{"formula": "Cs2InSb", "sg": "P21/m", "xc": "mTASK", "calculated band gap [eV]": 1.08}
{"formula": "orthorhombic Ru₅RhAl₆", "sg": "#65", "xc": "r²SCAN", "formation enthalpy [eV atom⁻¹]": -0.82}
{"formula": "InGa4AlP6", "sg": "Pmm2", "case": "+2% uniaxial strain along [001]", "xc": "PBEsol", "CBM effective mass [m_e]": 0.42}
{"formula": "RbTaO3", "sg": "Pm-3m", "case": "on the lattice of KTaO3", "xc": "r²SCAN", "CBM effective mass [m_e]": 0.41}
{"formula": "trigonal Ni₃Nb₂S₈", "sg": "#164", "xc": "HSE06+D3(BJ)", "remark": "not the ground state", "magnetization M [μB/atom]": 0.46}
{"formula": "tetragonal Fr₂CuCl₅", "sg": "#123", "case": "-1.5% biaxial strain in the (001) plane", "xc": "PBEsol", "cell volume per atom [Å³/atom]": 32.0}
{"formula": "tetragonal Mo₄IrRhCu₂", "sg": "#123", "xc": "HSE06", "calculated band gap [eV]": 0.00}
{"formula": "tetragonal Sc₅SiTe₄", "sg": "#87", "case": "+1.5% biaxial strain in the (001) plane", "xc": "r²SCAN", "a-axis length [Å]": 9.385, "c-axis lattice parameter [Å]": 5.742, "ρ_calc [g/cm3]": 5.012, "average distance from each atom to its closest neighbor [Å]": 2.752, "minimum first-shell coordination distance d_min of Sc [Å]": 2.611, "longest Sc–X distance (X = first-shell neighbor) [Å]": 3.264}